{"compound": "h-BN", "space_group": "P63/mmc", "system": "-2.4% uniaxial strain along [11-20]", "method": "GFN1-xTB (tight binding)", "energy relative to the unstrained cell [meV/atom]": 13.32, "uniaxial stress, positive in tension [GPa]": -19.55}
{"compound": "Pb2SbNbO6", "space_group": "Amm2", "method": "SevenNet-0 (machine-learned potential)", "lowest optical phonon at the zone centre (negative if imaginary) [cm⁻¹]": -54.44}